Computed values

* the reaction CCHCH2CCCH2CHC* → CCHCH2CCCHCHC* + H* on Ir(211): rev-vdW-DF2 (remark: not checked against measurements) reaction energy (each species adsorbed separately) -0.73 eV
* a-In–Ga–Zn–O with cation ratio In:Ga:Zn = 3:1:2, O atom (bonded to 2 In and 2 Zn at 1.99 to 2.15 Å), defect-free, quenched sample 1: HSE06 on r²SCAN geometries (remark: such values missed their lab check; a learned potential made the glass) quadrupole coupling C_Q of ¹⁷O 1.80 MHz
* an isolated pair of neutral Se and Kr atoms, lowest electronic state found, relative to the separate atoms: scalar-relativistic PBE0 (remark: not checked against measurements) interaction energy (0.7 Å apart) 617.0 eV, interaction energy (0.8 Å apart) 371.6 eV, interaction energy (0.9 Å apart) 237.4 eV, interaction energy (1 Å apart) 157.2 eV, interaction energy (1.1 Å apart) 105.5 eV, interaction energy (1.2 Å apart) 70.86 eV
* hydroxylated α-Al2O3(0001) slab bearing 15.3 bridging OH per square nanometer of surface, band of the bend of OH bonded to two Al (the 3rd highest in wavenumber of 3 such; 2 modes per cell) at the reacting site before the step O-H* + O-HfCl3* → (O)2HfCl2* + HCl (earlier: HfCl4 binds at O-H and loses Cl as HCl), 1.4 nm² cell: PBEsol (remark: not checked against measurements; less sure, as it couples to atoms that were held; rough, from few k-points) infrared intensity (per cell, summed over both in-plane directions) 640 km/mol
* Si32P4O74 model of phosphosilicate glass with one phosphorus atom per eight silicon atoms, one HF molecule, at one cell's lowest site, centred 2.35 Å from the nearest atom of the undisturbed glass, closest contact H to O 1.47 Å: r²SCAN+rVV10 (remark: not checked against measurements; the glass is a bond-switching model) solution energy (from the free gas, negative if bound) -0.81 eV, zero-point correction to the solution energy 0.07 eV
* metathesis reaction GaF3(g) + SiH3N(CH3)2(g) → Ga(N(CH3)2)F2(g) + SiH3F(g): ωB97X-D3(BJ) Ga-F distance (reacting bond in the first reactant) 1.73 Å, Ga-F Mayer bond order (reacting bond in the first reactant) 1.06, Hirshfeld charge on the Ga in the first reactant 0.83 e, Si-N distance (reacting bond in the second reactant) 1.72 Å, Si-N Mayer bond order (reacting bond in the second reactant) 1.11, Hirshfeld charge on the Si in the second reactant 0.34 e
* dissociation of surface-bound cyclo[CH2CH2CH2CH2CH2] into cyclo[CH2CH2CH2CH2CH]* and H* on Mo3Si(110) terminated by Si: optB88-vdW//rev-vdW-DF2 (remark: the same calculation in rev-vdW-DF2 missed its lab check; the barrier may be too low, as DFT didn't follow the whole path) activation barrier from the adsorbed reactant 1.12 eV, energy of the transition state relative to the gas-phase reactant 0.55 eV
* H4 Ti2 Zr1 (space group Fd-3m), r2SCAN structure: PBEsol + Boltzmann transport with a constant relaxation time (remark: the same calculation in r2SCAN missed its lab check on Hall coefficients for a constant mean free path; its Fermi surface is small, so slight doping could change this greatly) ordinary weak-field Hall coefficient at 295 K (negative if electron-like) -19.2 ×10⁻¹⁰ m³/C
* tetragonal (P42/nmc) Hf0.5Zr0.5O2 with Ca on 3.12% of the cation sites and compensating vacancies on 1.56% of the O sites, clamped to the polar phase's (111) plane at +2% biaxial strain, in its own lowest orientation, one quasi-random Zr16Hf15CaO63 cell: r²SCAN+rVV10 (remark: this method missed its lab check; the tetragonal cell is distorted, and is tetragonal only on average) energy relative to the polar Pca21 film 15.5 meV per formula unit
* the gas-phase dissociative electron attachment e⁻ + HfF2(NMe2)2 → HfF2(NMe2)⁻ + NMe2: B2GP-PLYP-D3(BJ)//ωB97X-D3(BJ) (remark: not checked against measurements) thermochemical threshold energy at 0 K 3.36 eV
* outdiffusion of carbon at the Al3Ta(110) surface with Al termination, 1.4 C atoms/nm², from its most stable site 2.15 to 4.3 Å deep to that up to 2.15 Å deep: rev-vdW-DF2 (remark: not checked against measurements; a deeper site is probably more stable; a whole plane shifted sideways, so it may depend on the slab's size) rate prefactor (300 °C) 1e+13 s⁻¹
* amorphous TiO2 with 4.1 OH per nm², reaction [C4H9O3P]H* + MoCl5 → [C4H9O3P]MoCl4* + HCl at a full inhibitor layer of butylphosphonic acid (bound by BuPO3H2 + OH* → PC4H10O3* + H2O; 3.4 per nm²), less one molecule per cell,, 1.46 nm² cell, gas at 10 Pa: transition-state theory on HSE06-D3(BJ)//r²SCAN+rVV10 (remark: not checked against measurements; from a constrained structure, not a true saddle; one patch of a glass that a learned potential made; the products lie above the transition state; the reference layer relaxed to a lower form; with estimated vibrations) Arrhenius activation energy of the reaction from the adsorbed state (400 °C) 0.63 eV, log10 of the rate constant of the reaction from the adsorbed state in s⁻¹ (400 °C) 8.5, log10 of the reaction probability per collision (400 °C) -1.0